First-principles data

When O₆RuSrTe (P312) is calculated with r²SCAN, the formation energy per atom is -1.77 eV/atom. When AsIn₇Sb₆ (I-4m2) is calculated with LDA (remark: doubtful: it includes the strain energy of another functional's geometry), the formation energy per atom is -0.08 eV/atom. We ran r2SCAN+rVV10 on Co₄Ir₄RhTi₃ (P2/m) (remark: doubtful: it includes the strain energy of another functional's geometry) and found that its formation energy per atom is -0.51 eV/atom. We ran r²SCAN on Cd₃Pd₄ (R-3) and found that its formation energy per atom is -0.42 eV/atom. We ran MS2 on HfO₅PbSi (C2/c) (remark: doubtful: it includes the strain energy of another functional's geometry) and found that its formation energy per atom is -2.80 eV/atom. When Mn4Ir2Co (R-3m) is calculated with r²SCAN, the formation energy per atom is -0.05 eV/atom. When Co₂Cu₃Ti₅ (P3m1) is calculated with HSE (remark: doubtful: it includes the strain energy of another functional's geometry), the formation energy per atom is 0.11 eV/atom. When S₅SeTi₃ (R3) is calculated with optB88-vdW (remark: doubtful: it includes the strain energy of another functional's geometry), the formation energy per atom is -1.57 eV/atom. We ran LDA on YInF6 (R-3) (remark: doubtful: it relaxed to a cell whose proportions differ from the given one's by over 8%) and found that its formation energy per atom is -3.68 eV/atom. We ran GGA-PBEsol on GeIn₂O₆Zn (P-6m2) and found that its formation energy per atom is -1.52 eV/atom. We ran HSE on AuF₆P (F-43m) (remark: doubtful: it includes the strain energy of another functional's geometry) and found that its formation energy per atom is -2.12 eV/atom. We ran HSE on TaB (Cmcm) (remark: doubtful: it includes the strain energy of another functional's geometry) and found that its formation energy per atom is -0.94 eV/atom. When BiNaO₆Sn₂ (Cmm2) is calculated with GGA-PBEsol, the formation energy per atom is -1.55 eV/atom. When Co₈HfMg₃ (P3m1) is calculated with r²SCAN (remark: doubtful: it includes the strain energy of another functional's geometry), the formation energy per atom is -0.08 eV/atom. We ran rev-vdW-DF2 on Cl₃H (P2₁/m) and found that its formation energy per atom is -0.35 eV/atom. When C6H22Cl4N2Sn (P-1) is calculated with PBEsol+D3(BJ) (remark: doubtful: it includes the strain energy of another functional's geometry), the formation energy per atom is -0.41 eV/atom.